compound  space group  method  wavenumber of the highest-lying longitudinal polar phonon [1/cm]  observed
3R-WSe2  -  r²SCAN and r²SCAN+rVV10  309  -
LiMgAl3H12  #14  r2SCAN meta-GGA  2024  -
SrCu2GeSe4  Ama2  r2SCAN meta-GGA  284  -
Y2Ag2Te3Se  #8  r²SCAN and r²SCAN+rVV10  214  -
Cd4ZnSe5  #160  r²SCAN and r²SCAN+rVV10  232  -
Fe2ScSnO6  P1  r²SCAN+U and HSE06  701  -
CsCl-type KI  -  r²SCAN and r²SCAN+rVV10  132  KI (rock-salt, Fm-3m): zone-centre LO phonon = 139 cm⁻¹ (single crystal, from assignment of second-order Raman spectra)
Sr2BiV3O11  #2  r2SCAN meta-GGA  985  -
VP2O6  C2/c  r²SCAN+U and HSE06  1355  -
Zn2GeTe4  I-42m  r²SCAN and r²SCAN+rVV10  233  -
CaMn2O2(PO4)2  #70  r²SCAN+U and HSE06  1143  -
Ti2VO5  #15  r²SCAN+U and PBEsol+U  773  -
LaIrO3  #62  r2SCAN meta-GGA  622  -
CsDySiS4  #19  r²SCAN and r²SCAN+rVV10  588  -
NiAlW2O8  #1  r²SCAN+U and HSE06  890  -
AgTaF6  #163  r2SCAN meta-GGA  660  -
YTa7O19  P-6c2  r2SCAN meta-GGA  991  -
Sc2SiO4(CO3)  #2  r2SCAN meta-GGA  1571  -
AsSe2  #5  r²SCAN and r²SCAN+rVV10  279  -
ZrV(PO4)2  #12  r²SCAN+U and HSE06  1250  -
CaFeTaO5  C2/c  r²SCAN+U and HSE06  825  -
Ag2GeS3  #9  r2SCAN meta-GGA  434  -
BaGa4O7  C2/c  r2SCAN meta-GGA  859  -
CaCo2F6  #162  r²SCAN+U and HSE06  514  -